We ran r²SCAN on orthorhombic BaIrGa4 [#51] and found that its volume is 21.2 A^3/atom.
We ran r²SCAN on triclinic Gd16Si7O36(AsO4) [#1] and found that its volume is 13.1 A^3/atom.